Calculated properties

Crystal & Space group & experimental value & Method & ρ [g/cm^3] & E$_{hull}$ (compound itself excluded from the hull) [meV/atom] & Cohesive energy per atom [eV atom⁻¹] & DOS at E$_{F}$ [per eV per atom] \\
\hline
intermetallic Zr$_{3}$Al & #221 & density = 5.971 g/cm³ (X-ray density) & r2SCAN meta-GGA & 5.95 & -11 & 5.48 & 0.68 \\